PdZn3 in P-6m2 / DFT-r2SCAN / density of electronic states g(E) within roughly 0.4 eV on either side of the Fermi level 0.347 states/eV per atom
TaSiC₂ in P3m1, vanadium substituting for Ta (site 2 of 2), V doping level: 25% / DFT-r2SCAN / density of electronic states g(E) within roughly 0.4 eV on either side of the Fermi level 0.257 states/eV per atom